{"formula": "amorphous indium gallium zinc oxide with an atomic ratio of In:Ga:Zn = 2:1:3", "case": "In atom (bonded to 6 O at 2.09 to 2.35 Å), undefected host, quenched structure no. 7", "xc": "r²SCAN", "remark": "such values missed their lab check, which had only other elements; a learned potential made the glass", "quadrupole coupling C_Q of ¹¹⁵In [MHz]": 170, "field-gradient asymmetry η": 0.37}